When the first transition state in the aqueous cleavage of the Si-As bond of Si(OH)3-AsH2 (a cluster model of arsenic-doped silicon) by OH⁻ (3 further explicit waters, etchant at 1 mol/L, associative path; at this point: Si-O forms and H transfer) is calculated with ωB97M-V/SMD//B3LYP-D4, the Wiberg index of the scissile Si–As bond to the leaving group is 0.88, the IAO-derived charge of the silicon center is 1.59 e, the intrinsic atomic orbital (IAO) charge of the departing arsenic is -0.15 e and the bond order (Wiberg) of the nascent Si–O bond is 0.22.
We ran ωB97M-V/SMD//B3LYP-D4 on the first transition state in the aqueous oxidation of the Si-As bond of Si(OH)3-AsH2 (a cluster model of arsenic-doped silicon) by H2O2 (3 further explicit waters, etchant at 1 mol/L, multistep oxidation; at this point: Si-O forms and H transfer) and found that its Wiberg index of the scissile Si–As bond to the leaving group is 0.84, its IAO-derived charge of the silicon center is 1.58 e, its intrinsic atomic orbital (IAO) charge of the departing arsenic is -0.14 e and its bond order (Wiberg) of the nascent Si–O bond is 0.36.
We ran ωB97M-V/SMD//B3LYP-D4 on the first intermediate in the aqueous cleavage of the Si-As bond of Si(OH)3-AsH2 (a cluster model of arsenic-doped silicon) by OH⁻ (3 further explicit waters, etchant at 1 mol/L, associative path; at this point: adduct) and found that its Wiberg index of the scissile Si–As bond to the leaving group is 0.62, its IAO-derived charge of the silicon center is 1.68 e and its intrinsic atomic orbital (IAO) charge of the departing arsenic is -0.37 e.
When the first transition state in the aqueous cleavage of the Si-As bond of SiH2(OH)-AsH2 (a cluster model of arsenic-doped silicon) by F⁻ (3 further explicit waters, etchant at 1 mol/L, associative path; at this point: Si-F forms) is calculated with ωB97M-V/SMD//B3LYP-D4, the Wiberg index of the scissile Si–As bond to the leaving group is 0.92, the IAO-derived charge of the silicon center is 1.00 e, the intrinsic atomic orbital (IAO) charge of the departing arsenic is -0.14 e and the bond order (Wiberg) of the nascent Si–F bond is 0.17.
When the second transition state in the aqueous cleavage of the Si-As bond of SiH2(OH)-AsH2 (a cluster model of arsenic-doped silicon) by F⁻ (3 further explicit waters, etchant at 1 mol/L, associative path; at this point: Si-As breaks) is calculated with ωB97M-V/SMD//B3LYP-D4, the Wiberg index of the scissile Si–As bond to the leaving group is 0.22, the IAO-derived charge of the silicon center is 1.37 e and the intrinsic atomic orbital (IAO) charge of the departing arsenic is -0.66 e.
We ran ωB97M-V/SMD//B3LYP-D4 on the first intermediate in the aqueous cleavage of the Si-As bond of Si(OH)3-AsH2 (a cluster model of arsenic-doped silicon) by water (3 further explicit waters, in pure water, associative path; at this point: adduct) and found that its Wiberg index of the scissile Si–As bond to the leaving group is 0.89, its IAO-derived charge of the silicon center is 1.58 e and its intrinsic atomic orbital (IAO) charge of the departing arsenic is -0.13 e.
We ran ωB97M-V/SMD//B3LYP-D4 on the first intermediate in the aqueous cleavage of the Si-As bond of Si(OH)3-AsH2 (a cluster model of arsenic-doped silicon) by F⁻ (3 further explicit waters, etchant at 1 mol/L, associative path; at this point: adduct) and found that its Wiberg index of the scissile Si–As bond to the leaving group is 0.83, its IAO-derived charge of the silicon center is 1.64 e, its intrinsic atomic orbital (IAO) charge of the departing arsenic is -0.20 e and its Wiberg bond index (WBI) for the new Si-F bond is 0.45.
We ran ωB97M-V/SMD//B3LYP-D4 on the first transition state in the aqueous oxidation of the Si-As bond of SiH2(OH)-AsH2 (a cluster model of arsenic-doped silicon) by peracetic acid (3 further explicit waters, etchant at 1 mol/L, multistep oxidation; at this point: As-O forms and O-O breaks) and found that its Wiberg index of the scissile Si–As bond to the leaving group is 0.93, its IAO-derived charge of the silicon center is 0.97 e and its intrinsic atomic orbital (IAO) charge of the departing arsenic is 0.04 e.